Calculated properties

TlLaOF2 in P4/nmm; vdW-DF-cx; calculated density: 7.34 g/cm3; energy relative to competing phases: 69 meV atom⁻¹
CoSi2–Si junction (type B, Bi fraction 1/3 in atomic layer 2, doping density N = 3 × 10²⁰ cm⁻³); our DFT code (PBE); Schottky barrier height for electrons: 0.0669 eV; work of separation per unit area: 2.44 J/m²; depth of the Fermi level E_F inside the slab's energy bands: 0.00 eV; log₁₀ of the contact resistivity for p-type doping: -8.51 Ω cm²
H2O2Sr in #62; r²SCAN; net magnetic moment μ: 0.00 Bohr magnetons per atom
Cs2SnBrF5 in I4mm, (301) surface; r2SCAN+rVV10; surface energy per unit area: 0.18 J/m²
LiAuF6 in R-3; r2SCAN+rVV10; heat of formation: -1.66 eV atom⁻¹
GaP containing 1×10¹⁷ Cd atoms/cm³ and strained by +0.45%; VASP (r2SCAN) (remark: the next with an even envelope); energy splitting to the next level: 25.9 meV
Si: the Si(001) surface with 4 O added, structure 404d50; our DFT code (PBEsol); net change in energy since the start: 0.24 eV
ZnAl2Rh2O7 in R3m, (10-11) surface; r²SCAN (remark: may be polar); surface energy per unit area: 1.80 J/m²